Calculated properties

With HSE, we obtain for the Si$_{Hf}$-Ti$_{Hf}$ associate in monoclinic hafnium dioxide (P2$_{1}$/c) (in its lowest form at each charge) (remark: the spin is unsure; not checked against measurements) a relaxation volume for q = -2, E$_{F}$ at the VBM of 2.8 Å^3, a ΔV$_{rel}$ (q = -2, E$_{F}$ = E$_{C}$) of 2.7 Å^3, a ∂E^f/∂ε$_{biax}$, (001) plane, tensile ε > 0, q = -2, E$_{F}$ = VBM of -50 meV/% and a strain derivative of the defect formation energy under uniaxial tension along [100], charge state -2, Fermi level at the VBM of -111 meV/%.
With r²SCAN, we obtain for the Zn$_{Ga}$-V$_{N}$ associate in alpha-gallium mononitride (in its lowest form at each charge) (remark: not checked against measurements) a relaxation volume ΔV$_{rel}$ of the 0 charge state of -1.6 Å^3, a rate of change of formation energy with (001) in-plane biaxial tensile strain at charge 0 of 42 meV/% and a strain derivative of the defect formation energy under uniaxial tension along [100], charge state 0 of 14 meV/%.
With r²SCAN, we obtain for Nb on Zr's site next to a vacancy of Zr in monoclinic ZrO2 (P21/c) (in its lowest form at each charge) (remark: not checked against measurements) a relaxation volume for q = -4, E$_{F}$ at the VBM of 9.3 Å^3 and a ΔV$_{rel}$ (q = -4, E$_{F}$ = E$_{C}$) of 8.9 Å^3.
Calculations on the C$_{O}$-Ca$_{Al}$ associate in corundum (aluminium oxide) (in its lowest form at each charge) with DD-r2SCAN (remark: not checked against measurements) yield a relaxation volume for q = +1, E$_{F}$ at the VBM of 18.1 Å^3, a ΔV$_{rel}$ (q = +1, E$_{F}$ = E$_{C}$) of 26.1 Å^3, a ∂E^f/∂ε$_{biax}$, (001) plane, tensile ε > 0, q = +1, E$_{F}$ = VBM of -283 meV/%, a minimum ∂E$_{form}$/∂ε over orientations, uniaxial tension along [100] with lateral relaxation, charge state +1, Fermi level at E$_{v}$ of -133 meV/% and a maximum strain derivative of the defect formation energy over orientations, uniaxial tension along [100], charge state +1, Fermi level at the VBM of -82 meV/%.
With DD-r2SCAN, we obtain for the O$_{N}$-Sc$_{Al}$ associate in wurtzite aluminium nitride (in its lowest form at each charge) (remark: not checked against measurements) a relaxation volume ΔV$_{rel}$ of the 0 charge state of 7.5 Å^3, a rate of change of formation energy with (001) in-plane biaxial tensile strain at charge 0 of -178 meV/%, a rate of change of the formation energy with uniaxial-stress tensile strain along [100], q = 0, lowest value over orientations of -71 meV/% and a dE_f/dε for uniaxial stress ∥ [100] (ε > 0 in tension, q = 0, max. over orientations) of -55 meV/%.
With r²SCAN, we obtain for Sn on Si's site next to interstitial Na in alpha-quartz SiO2 (P3221) (in its lowest form at each charge) (remark: not checked against measurements) a relaxation volume for q = +1, E$_{F}$ at the VBM of 25.9 Å^3, a ΔV$_{rel}$ (q = +1, E$_{F}$ = E$_{C}$) of 40.8 Å^3, a ∂E^f/∂ε$_{biax}$, (001) plane, tensile ε > 0, q = +1, E$_{F}$ = VBM of -110 meV/%, a minimum ∂E$_{form}$/∂ε over orientations, uniaxial tension along [100] with lateral relaxation, charge state +1, Fermi level at E$_{v}$ of -80 meV/% and a maximum strain derivative of the defect formation energy over orientations, uniaxial tension along [100], charge state +1, Fermi level at the VBM of 22 meV/%.
With HSE, we obtain for the Fe$_{Ga}$-Mg$_{Ga}$ associate in β-gallia (C2/m) (in its lowest form at each charge) (remark: not checked against measurements) a relaxation volume for q = -1, E$_{F}$ at the VBM of 5.0 Å^3 and a ΔV$_{rel}$ (q = -1, E$_{F}$ = E$_{C}$) of -2.4 Å^3.